DFT-PBE gives P substituting for S (next to 1 Ca and 3 Cd) in CdHgCa2S4 in P3m1 (6.25% P) an a-axis length of 4.377 angstrom, a lattice parameter c of 13.96 angstrom, a doped-site bond distance d_avg, averaged over the 4 nearest neighbours of 2.679 angstrom and a lattice volume change on a per-atom basis of 0.329 %.
HSE06@PBE gives the vacancy-ordered double perovskite Cs₂TeI₆ (111) surface (20.1 Å film) a theoretical lowest direct band-gap energy E_dir of 1.947 eV.
DFT (LDA) predicts that ScAlN₂ in P3m1 has a theoretical maximum bandgap in the neighbourhood of the Fermi energy of 3.109 eV and a theoretical ε(lowest unoccupied) − ε(highest occupied) of 3.109 eV.
DFT-PBEsol gives the CoPd (112̄0) surface in R3̄m (7.9 Å film) a nearest-neighbor distance averaged over all atoms of 2.474 angstrom, a separation of the film's two opposite outermost atomic planes of 6.714 angstrom and a separation of the closest pair of atoms of 2.357 angstrom.
r2SCAN+rVV10 predicts that the tetragonal zircon BiVO₄ (110) surface (7.7 Å film) has a CBM depth below vacuum of 5.30 eV.
DFT-PBE gives the (100) surface of MoCoNiCu in I-4m2 (7.2 Å film) a nearest-neighbor distance averaged over all atoms of 2.450 angstrom, a separation of the film's two opposite outermost atomic planes of 5.589 angstrom and a separation of the closest pair of atoms of 2.401 angstrom.
PET-MAD-S 1.6 (machine-learned potential) predicts that NbWSi₄ in P2₁/m has a K0 of 176 GPa.
DFT-PBEsol gives the AuAgAl (112̄0) surface in R3m (7.4 Å film) a work function φ of 4.53 eV.